## AgRuSr2N (No. 123)
r²SCAN+SOC results
density of states within about 0.2 eV of the Fermi level: 0.373 states/eV per atom

## Zn2MgTe3 (No. 20)
GGA-PBEsol results
energy of formation: -0.53 eV/atom

## Ir4Ru (No. 166)
HSE06 hybrid DFT results
energy of formation: -0.02 eV/atom

## Al2Cu2PtIrTa2 (No. 115), cell parameters taken from Zr2IrPtCu2Al2
HSE06 hybrid DFT results
calculated band gap: 0.00 eV